Compound; Symmetry; System; experiment; Functional; Result
ZrCl; R-3m; two-dimensional crystal, 3 monolayers; -; PBE+D3(BJ); work function 3.83 eV
AlCuTi2; Pmmm; (110) face, 4.6 Å slab; -; SevenNet-l3i5 (machine-learned potential); surface energy 1.30 J/m²
BiAl3AsSb; P3m1; (11-20) face, 6.4 Å slab; -; r2SCAN; ionization potential 5.09 eV
NbTaY2O8; P1; -; -; PBE; "hole mass (harmonic mean over directions) 1.875 m_e; shear modulus (Hill average) 75.43 GPa; Young's modulus (Hill average) 192.9 GPa; highest zone-centre vibration of the computed cell 746.9 cm⁻¹; energy of mixing from YNbO4 and YTaO4 in the P21 structure 0.770 meV/atom"
LiSb; P4/mmm; Ga-for-Li substitution, substituted fraction x = 1/16; -; rev-vdW-DF2; substitution energy 1.37 eV
tetragonal ZrO2; -; neutral Zr interstitial, 24-atom simulation cell; undoped ZrO2 (tetragonal, P42/nmc): band gap 5.8 eV; PBE; "theoretical widest gap near the Fermi level 2.058 eV; theoretical gap between filled and empty levels 1.143 eV"
K2NiF4-type PbBa2O4; -; (001) face, 19.9 Å slab; -; WC; electron affinity 2.69 eV
GeTe3S; Cm; -; -; rev-vdW-DF2; formation energy -0.01 eV per atom